Simulation summary

At the r2SCAN ΔSCF level, platinum replacing titanium in rutile (O2Ti) (charge -2, atom: Pt with 6 O at 2.02 to 2.05 Å, part of the defect) (remark: such values missed their lab check, which had only other elements; the ground state's spin is unsure) shows a Pt 4f BE shift due to initial-state effects, relative to the Pt-on-Ti defect at q = 0 of -1.22 eV.